DFT results

Task: estimate the r2SCAN result for a ScTi$_2$Mo$_2$Tc$_2$(11$\bar{2}$3) slab [R$\bar{3}$m].
Answer: work function Φ 3.80 eV

Q: What does LDA give for the (02-21) surface of Zr2W3Re [R-3m]?
A: The work function Φ is 4.45 eV.

Task: estimate the r2SCAN result for a Hf$_2$ZrTi$_2$Os$_5$Ir$_5$Al$_5$(110) slab [P4mm].
Answer: work function Φ 4.77 eV

Task: estimate the r2SCAN+rVV10 result for a Rh$_2$Pd$_6$ZnIn$_7$(110) slab [P4/mmm].
Answer: work function Φ 4.67 eV

Q: What does r2SCAN give for the (20-1) surface of Ni8GeSi7 [P-1] (no spin)?
A: The work function Φ is 5.00 eV.

Task: estimate the r2SCAN+rVV10 result for the (01-13) surface of LiSn2Te3 [P-3m1].
Answer: work function Φ 4.64 eV

Q: What does r2SCAN give for a CsCl-type HfNi(210) slab (spin polarization neglected)?
A: The work function Φ is 3.77 eV.

Task: estimate the r2SCAN result for an ordered Hf$_{0.5}$Ti$_{0.5}$N(10$\bar{1}$0) slab [P6$_3$/mmc].
Answer: work function Φ 2.71 eV

Q: What does r2SCAN give for a TlRh$_2$O$_4$(001) slab [P2$_1$/m]?
A: The work function Φ is 4.03 eV.

Q: What does r2SCAN give for an YHfAu$_6$(001) slab [P2$_1$/m]?
A: The work function Φ is 4.07 eV.

Q: What does r2SCAN+rVV10 give for the (10-11) surface of Hf2AlN MAX phase [P63/mmc]?
A: The work function Φ is 4.04 eV.

Q: What does r2SCAN give for a NaBa$_2$Y$_3$Ag$_3$Te$_9$(011) slab [Cmcm]?
A: The work function Φ is 5.36 eV.

Q: What does r2SCAN give for the (001) surface of MgNiW4N8 [P2/m]?
A: The work function Φ is 2.72 eV.

Q: What does r2SCAN give for the (111) surface of B33 TiNi [Cmcm] (no spin)?
A: The work function Φ is 4.17 eV.

Task: estimate the r2SCAN result for an AlB2-type ZrB$_2$(10$\bar{1}$1) slab [P6/mmm].
Answer: work function Φ 4.09 eV
Measurements on ZrB2 (P6/mmm) find a work function of 3.74 eV (298 K).

Q: What does r2SCAN+rVV10 give for a ZrTaOs$_2$(331) slab [Fm$\bar{3}$m]?
A: The work function Φ is 3.91 eV.

Task: estimate the r2SCAN result for a Zr$_3$AlGe$_2$Si$_3$(130) slab [Cmcm].
Answer: work function Φ 4.06 eV

Task: estimate the PBEsol result for a Ca$_2$NiSi$_3$(001) slab [Fddd] (spin polarization neglected).
Answer: work function Φ 1.92 eV

Task: estimate the r2SCAN result for a Hf$_4$WC$_5$(10$\bar{1}$2) slab [P6$_3$/mmc].
Answer: work function Φ 3.61 eV

Task: estimate the r2SCAN result for the (102) surface of Mg2Ta2Mo3N8 [Cmcm].
Answer: work function Φ 3.50 eV

Task: estimate the r2SCAN result for a Rh$_2$HfGa(112) slab [I4/mmm].
Answer: work function Φ 4.38 eV

Q: What does r2SCAN give for a ScAl$_2$Ge(112) slab [I4/mmm]?
A: The work function Φ is 4.23 eV.

Q: What does LDA give for the (001) surface of TiPt5Si [P4/mmm]?
A: The work function Φ is 5.39 eV.

Task: estimate the r2SCAN+rVV10 result for the (112) surface of Cs2AuH2 [I4/mmm].
Answer: work function Φ 2.00 eV